crystal  functional  remark  result
KSmS2 (0001) [R-3m]/BaSnF6 (11-20) [R-3] junction  r2SCAN+rVV10  -  ideal work of separation (W$_{sep}$) 0.238 J/m²; d$_{min}$ (film–substrate) 2.69 Å; interface dipole Δ -1.03 eV
Fm-3m CaSe(100) on Pm-3m BaSnO3(100)  r2SCAN+rVV10  -  ideal work of separation (W$_{sep}$) 1.83 J/m²; d$_{min}$ (film–substrate) 2.59 Å; interface dipole Δ 0.525 eV
C2/m As2Te3(001) on P42/mnm GeO2(100)  r2SCAN+rVV10  -  ideal work of separation (W$_{sep}$) 0.231 J/m²; d$_{min}$ (film–substrate) 2.96 Å; interface dipole Δ -0.701 eV
film of FeAs$_2$(101) [Pnnm] on Ge(110) [Fd$\bar{3}$m]  r2SCAN+rVV10  -  ideal work of separation (W$_{sep}$) 2.00 J/m²; d$_{min}$ (film–substrate) 2.41 Å; interface dipole Δ 0.0672 eV
Fm-3m Al(111) on P6322 BaAl2O4(0001)  r2SCAN+rVV10  this method failed a lab check: work of separation  ideal work of separation (W$_{sep}$) 1.08 J/m²
P63/mmc WSe2(0001) on Pmc21 AlGaN2(100) [wurtzite (11-20)]  r2SCAN+rVV10  -  ideal work of separation (W$_{sep}$) 0.380 J/m²; d$_{min}$ (film–substrate) 3.15 Å; interface dipole Δ -0.297 eV
R-3m NaHF2(01-12) on P63mc ZnO(10-10)  r2SCAN+rVV10  -  ideal work of separation (W$_{sep}$) 0.921 J/m²; d$_{min}$ (film–substrate) 2.12 Å; interface dipole Δ -1.17 eV
film of Tb$_2$O$_2$Te(101) [I4/mmm] on Si(100) [Fd$\bar{3}$m], coincidence cell 4  r2SCAN+rVV10  -  ideal work of separation (W$_{sep}$) 1.03 J/m²; d$_{min}$ (film–substrate) 1.71 Å; interface dipole Δ -2.77 eV